At the vdW-DF2 level, Ca5N2SeS in Cm (remark: doubtful: it includes the strain energy of another functional's geometry) shows an alloy formation enthalpy from the C2/m parent compounds Ca5N2Se2 and Ca5N2S2 of 1.899 meV per atom.